Computed values

red lead (Pb₃O₄) by G0W0 from r2SCAN (with r2SCAN's spin-orbit coupling added) => calculated E_g,dir − E_g (G0W0+SOC) 0.06 eV